Within r²SCAN, the (201) surface of AlCrP2O2N4 in Cm is found to have a surface energy of 2.0 J/m². Within r²SCAN, a (001) slab of Lu$_{4}$Li$_{3}$Na$_{3}$O$_{9}$ in P2/m is found to have a surface energy of 0.6 J/m². The (010) surface of MgAl2Te4 in Amm2 was studied in r2SCAN+rVV10, where its surface energy equals 0.4 J/m². The (100) surface of MgGeN2 in P-4m2 was studied in r2SCAN+rVV10, where its surface energy equals 2.4 J/m². The (100) surface of SiO(SO3) in Pna21 was studied in r2SCAN+rVV10 (remark: perhaps lowered by a distortion), where its surface energy equals 0.8 J/m². Within r²SCAN, a (01-18) slab of ZnSi$_{2}$Se in R3m (remark: may be polar) is found to have a surface energy of 0.9 J/m². Within r2SCAN+rVV10, the (103) surface of Zn2GeSiAs4 in I-42m is found to have a surface energy of 1.0 J/m². The (100) surface of IrTe3 in Pca21 was studied in r2SCAN+rVV10, where its surface energy equals 0.7 J/m².